First-principles data

[r2SCAN+rVV10//rev-vdW-DF2] an adlayer of OH on Al/Cu-terminated θ-CuAl2(101), 1.41 nm² cell (remark: not checked against measurements; the surface itself rearranges; at best metastable in rev-vdW-DF2; may be far too high, as forms that rebuild the surface were set aside): E_f per adsorbate at 12.1 nm⁻² (average, referenced to H₂O(g) and H₂(g)) = -1.40 eV